DFT results

With DFT-r2SCAN, we obtain for NbMnAl2 (P4/mmm) a states at the Fermi level per eV per atom of its element (Nb 4d) of 0.73, a states at the Fermi level per eV per atom of its element (Mn 3d) of 0.57 and a states at the Fermi level per eV per atom of its element (Al 3p) of 0.14.
With DFT-r2SCAN, we obtain for Hf4CN (No. 109) a states at the Fermi level per eV per atom of its element (Hf 5d) of 0.56, a states at the Fermi level per eV per atom of its element (C 2p) of 0.099 and a states at the Fermi level per eV per atom of its element (N 2p) of 0.063.
With DFT-r2SCAN, we obtain for CuCo2Cr6Se12 (C2/m) a states at the Fermi level per eV per atom of its element (Cu 3d) of 0.52, a states at the Fermi level per eV per atom of its element (Co 3d) of 0.13, a states at the Fermi level per eV per atom of its element (Cr 3d) of 0.12 and a states at the Fermi level per eV per atom of its element (Se 4p) of 0.26.
Calculations on K3ScOs2O9 (potassium scandium osmium oxide) (No. 164) with DFT-r2SCAN yield a states at the Fermi level per eV per atom of its element (Sc 3d) of 0.053, a states at the Fermi level per eV per atom of its element (Os 5d) of 0.95 and a states at the Fermi level per eV per atom of its element (O 2p) of 0.21.
Calculations on NbSeS (No. 164) with r²SCAN+rVV10 yield a states at the Fermi level per eV per atom of its element (Nb 4d) of 0.87, a states at the Fermi level per eV per atom of its element (Se 4p) of 0.088 and a states at the Fermi level per eV per atom of its element (S 3p) of 0.14.
Calculations on intermetallic CaAuIn (No. 187) with DFT-r2SCAN yield a states at the Fermi level per eV per atom of its element (Ca 3d) of 0.33, a states at the Fermi level per eV per atom of its element (Au 5d) of 0.070, a states at the Fermi level per eV per atom of its element (In 5s) of 0.049 and a states at the Fermi level per eV per atom of its element (In 5p) of 0.67.
Calculations on V2Ru5As (vanadium ruthenium arsenide) (No. 55) with DFT-r2SCAN yield a states at the Fermi level per eV per atom of its element (V 3d) of 0.35, a states at the Fermi level per eV per atom of its element (Ru 4d) of 0.41, a states at the Fermi level per eV per atom of its element (As 4s) of 0.023 and a states at the Fermi level per eV per atom of its element (As 4p) of 0.037.
Calculations on intermetallic Mg3Ni2Cu (No. 65) with DFT-r2SCAN yield a states at the Fermi level per eV per atom of its element (Ni 3d) of 0.60 and a states at the Fermi level per eV per atom of its element (Cu 3d) of 0.068.
Calculations on BaZn3P3 (barium zinc phosphide) (No. 223) with DFT-r2SCAN yield a states at the Fermi level per eV per atom of its element (Ba 5d) of 0.010, a states at the Fermi level per eV per atom of its element (Zn 3d) of 0.017 and a states at the Fermi level per eV per atom of its element (P 3p) of 0.29.
With DFT-r2SCAN, we obtain for BaAuIn4 (Cmcm) a states at the Fermi level per eV per atom of its element (Ba 5d) of 0.31, a states at the Fermi level per eV per atom of its element (Au 5d) of 0.062, a states at the Fermi level per eV per atom of its element (In 5s) of 0.077 and a states at the Fermi level per eV per atom of its element (In 5p) of 0.25.
With DFT-r2SCAN, we obtain for intermetallic Ta8Nb5 (No. 2) a states at the Fermi level per eV per atom of its element (Ta 5d) of 1.06 and a states at the Fermi level per eV per atom of its element (Nb 4d) of 1.04.
Calculations on La3MgIr (P-1) with DFT-r2SCAN yield a states at the Fermi level per eV per atom of its element (La 5d) of 1.00, a states at the Fermi level per eV per atom of its element (La 4f) of 0.097 and a states at the Fermi level per eV per atom of its element (Ir 5d) of 0.21.
With DFT-r2SCAN, we obtain for Cr5NiIr6 (Immm) a states at the Fermi level per eV per atom of its element (Cr 3d) of 0.76, a states at the Fermi level per eV per atom of its element (Ni 3d) of 0.75 and a states at the Fermi level per eV per atom of its element (Ir 5d) of 0.68.
With r²SCAN+rVV10, we obtain for Ag4Sn2Se5 (R-3m) a states at the Fermi level per eV per atom of its element (Ag 4d) of 0.25, a states at the Fermi level per eV per atom of its element (Sn 5s) of 0.27, a states at the Fermi level per eV per atom of its element (Sn 5p) of 0.071 and a states at the Fermi level per eV per atom of its element (Se 4p) of 0.70.
With DFT-r2SCAN, we obtain for La2Rh4GaSb3 (P-4m2) a states at the Fermi level per eV per atom of its element (Sb 5p) of 0.33.
With DFT-r2SCAN, we obtain for TiAl (titanium aluminide) (No. 62) a states at the Fermi level per eV per atom of its element (Ti 3d) of 0.75 and a states at the Fermi level per eV per atom of its element (Al 3p) of 0.12.
With DFT-r2SCAN, we obtain for AgAuTeS3 (No. 11) a states at the Fermi level per eV per atom of its element (Ag 4d) of 0.006, a states at the Fermi level per eV per atom of its element (Au 5d) of 0.004, a states at the Fermi level per eV per atom of its element (Te 5s) of 0.00, a states at the Fermi level per eV per atom of its element (Te 5p) of 0.023 and a states at the Fermi level per eV per atom of its element (S 3p) of 0.011.
With DFT-r2SCAN, we obtain for NiPu2HfS5 (nickel plutonium hafnium sulfide) (No. 36) a states at the Fermi level per eV per atom of its element (Ni 3d) of 0.15, a states at the Fermi level per eV per atom of its element (Pu 6d) of 0.031, a states at the Fermi level per eV per atom of its element (Pu 5f) of 0.20, a states at the Fermi level per eV per atom of its element (Hf 5d) of 0.051 and a states at the Fermi level per eV per atom of its element (S 3p) of 0.024.
Calculations on Sc2HfRh3Ge3 (scandium hafnium rhodium germanide) (No. 38) with DFT-r2SCAN yield a states at the Fermi level per eV per atom of its element (Sc 3d) of 0.48, a states at the Fermi level per eV per atom of its element (Hf 5d) of 0.63, a states at the Fermi level per eV per atom of its element (Rh 4d) of 0.56, a states at the Fermi level per eV per atom of its element (Ge 4s) of 0.030 and a states at the Fermi level per eV per atom of its element (Ge 4p) of 0.21.
Calculations on intermetallic Y3Zn3Ga (No. 44) with DFT-r2SCAN yield a states at the Fermi level per eV per atom of its element (Y 4d) of 1.21, a states at the Fermi level per eV per atom of its element (Zn 3d) of 0.015, a states at the Fermi level per eV per atom of its element (Ga 4s) of 0.013 and a states at the Fermi level per eV per atom of its element (Ga 4p) of 0.42.
Calculations on intermetallic Sc2AuGa (No. 225) with DFT-r2SCAN yield a states at the Fermi level per eV per atom of its element (Sc 3d) of 0.69, a states at the Fermi level per eV per atom of its element (Au 5d) of 0.12, a states at the Fermi level per eV per atom of its element (Ga 4s) of 0.023 and a states at the Fermi level per eV per atom of its element (Ga 4p) of 0.20.
With DFT-r2SCAN, we obtain for RuIr3Si2 (Pmc21) a states at the Fermi level per eV per atom of its element (Ru 4d) of 0.72, a states at the Fermi level per eV per atom of its element (Ir 5d) of 0.40 and a states at the Fermi level per eV per atom of its element (Si 3p) of 0.11.
With DFT-r2SCAN, we obtain for intermetallic Sc2MgZr5 (No. 38) a states at the Fermi level per eV per atom of its element (Sc 3d) of 0.96 and a states at the Fermi level per eV per atom of its element (Zr 4d) of 1.26.
With r²SCAN+rVV10, we obtain for Y4SnSe2 (yttrium tin selenide) (No. 63) a states at the Fermi level per eV per atom of its element (Y 4d) of 0.93, a states at the Fermi level per eV per atom of its element (Sn 5s) of 0.007, a states at the Fermi level per eV per atom of its element (Sn 5p) of 0.12 and a states at the Fermi level per eV per atom of its element (Se 4p) of 0.064.
With DFT-r2SCAN, we obtain for intermetallic LaAg4ZnAl2 (No. 166) a states at the Fermi level per eV per atom of its element (La 5d) of 1.13, a states at the Fermi level per eV per atom of its element (La 4f) of 0.080, a states at the Fermi level per eV per atom of its element (Ag 4d) of 0.065, a states at the Fermi level per eV per atom of its element (Zn 3d) of 0.007 and a states at the Fermi level per eV per atom of its element (Al 3p) of 0.61.
With DFT-r2SCAN, we obtain for intermetallic SrPd3AgAu (No. 187) a states at the Fermi level per eV per atom of its element (Sr 4d) of 0.14, a states at the Fermi level per eV per atom of its element (Pd 4d) of 0.44, a states at the Fermi level per eV per atom of its element (Ag 4d) of 0.042 and a states at the Fermi level per eV per atom of its element (Au 5d) of 0.085.
Calculations on intermetallic BaIr6Al12 (No. 166) with DFT-r2SCAN yield a states at the Fermi level per eV per atom of its element (Ba 5d) of 0.30, a states at the Fermi level per eV per atom of its element (Ir 5d) of 0.24 and a states at the Fermi level per eV per atom of its element (Al 3p) of 0.23.
Calculations on intermetallic NiRhCu2 (No. 99) with DFT-r2SCAN yield a states at the Fermi level per eV per atom of its element (Ni 3d) of 0.83, a states at the Fermi level per eV per atom of its element (Rh 4d) of 0.80 and a states at the Fermi level per eV per atom of its element (Cu 3d) of 0.13.
Calculations on Ca2AgGaN (calcium silver gallium nitride) (No. 11) with DFT-r2SCAN yield a states at the Fermi level per eV per atom of its element (Ca 3d) of 0.27, a states at the Fermi level per eV per atom of its element (Ag 4d) of 0.028, a states at the Fermi level per eV per atom of its element (Ga 4s) of 0.051, a states at the Fermi level per eV per atom of its element (Ga 4p) of 0.27 and a states at the Fermi level per eV per atom of its element (N 2p) of 0.10.
With DFT-r2SCAN, we obtain for intermetallic Pd5CuZn4 (No. 123) a states at the Fermi level per eV per atom of its element (Pd 4d) of 0.18, a states at the Fermi level per eV per atom of its element (Cu 3d) of 0.10 and a states at the Fermi level per eV per atom of its element (Zn 3d) of 0.006.
With DFT-r2SCAN, we obtain for intermetallic La6CoGa2 (No. 189) a states at the Fermi level per eV per atom of its element (La 5d) of 1.24, a states at the Fermi level per eV per atom of its element (La 4f) of 0.14, a states at the Fermi level per eV per atom of its element (Co 3d) of 0.73, a states at the Fermi level per eV per atom of its element (Ga 4s) of 0.034 and a states at the Fermi level per eV per atom of its element (Ga 4p) of 0.56.
With DFT-r2SCAN, we obtain for V5B2S (I4/mcm) a states at the Fermi level per eV per atom of its element (V 3d) of 0.73, a states at the Fermi level per eV per atom of its element (B 2p) of 0.060 and a states at the Fermi level per eV per atom of its element (S 3p) of 0.037.